Simulation summary

ScAgSSe (R-3m, #166) by HSE06 -> V/N 21.1 Å³ per atom
MgY2 (P4/mmm, #123) by r2SCAN -> E_f -0.07 eV per atom
PtTe (R-3m, #166), under biaxial strain of +0.8% in the (0001) plane by HSE06+D3(BJ) -> wavenumber of the lowest-lying optical phonon at the Brillouin zone centre (negative if imaginary) 96.87 cm⁻¹
LiSr2AgAs2 (P-6m2, #187), using the LiSr2AgP2 cell parameters by HSEsol -> calculated minimum direct band gap 1.146 eV
FeCo2AlC (P4/mmm, #123), under biaxial strain of -1% in the (100) plane by MACE-MPA-0 (machine-learned potential) (remark: without LO-TO splitting) -> maximum zone-center phonon frequency (no LO-TO splitting) 629 cm⁻¹
Sb2O5 (C2/c, #15) by r2SCAN (remark: without LO-TO splitting) -> maximum zone-center phonon frequency (no LO-TO splitting) 863 cm⁻¹
Ca2AuAl7 (P4mm, #99) by PET-OMAD-S (machine-learned potential) -> V/N 20.2 Å³ per atom
Ir2Rh2Cu (Cm) by HSE06 -> DOS near E_F (about ±0.2 eV) 0.748 states/eV per atom
Y4AgAl3 (I4/mmm, #139) by HISS -> DOS near E_F (about ±0.2 eV) 0.403 states/eV per atom
GaAl2P3 (Imm2, #44), under 4 GPa pressure by r2SCAN (remark: without LO-TO splitting) -> maximum zone-center phonon frequency (no LO-TO splitting) 473 cm⁻¹
SnPb3STe3 (Pmm2, #25) by HSE06 (remark: doubtful) -> calculated bandgap 0.25 eV
InGa3TiSb5 (R3m, #160), using the InGa3AlSb5 cell parameters by HISS (remark: doubtful: the run may have ended in a false, metastable or unconverged electronic or spin state) -> calculated bandgap 0.00 eV
La3RhZn2 (P4/mmm, #123) by HSE06 -> calculated bandgap 0.00 eV
Hf4RhZn (P4/mmm, #123), (001) plane strained biaxially by +3%, remaining dimensions unchanged by r2SCAN -> DOS near E_F (about ±0.2 eV) 0.569 states/eV per atom, ΔE vs. the undeformed cell 31.91 meV per atom, direction-averaged in-plane stress σ_ip (positive for tension) 8.383 GPa
Sr2HfSe4 (I4/mmm, #139) by SevenNet-l3i5 (machine-learned potential) -> E_f -1.63 eV per atom
InAl2P2Sb (Cm, #8), +1.2% uniaxial strain parallel to [100] by PET-OMat-S (machine-learned potential) -> ΔE vs. the undeformed cell 1.143 meV per atom, uniaxial normal stress (compression negative) 1.226 GPa
In3NAsSb (Cm, #8) by HSE06 -> V/N 25.7 Å³ per atom
KNa2SbO4 (I-42m, #121) by RS-DDH -> calculated minimum direct band gap 6.213 eV
Sc3AgAl2 (P4/mmm, #123) by HSE06 -> bulk modulus 82 GPa
LaGaAl (Amm2) by PBEsol -> E_f -0.60 eV per atom
Ba4SrAu2O8 (I4/mmm, #139) by MACE-MPA-0 (machine-learned potential) -> V/N 17.8 Å³ per atom
Y3Ru2Pt (P4/mmm) by r2SCAN -> ρ(300 K) 7.1 μΩ-cm
Hg2Zn3S3Te2 (R3m), on the lattice of Cd2Zn3S3Te2 by r2SCAN -> calculated bandgap 0.00 eV
LaPtTe (P-6m2) by r2SCAN -> basal-plane resistivity scaling figure of merit (ρ_0λ) 24.90 10⁻¹⁶ Ω m², c-axis resistivity scaling figure of merit (ρ_0λ) 10.22 10⁻¹⁶ Ω m²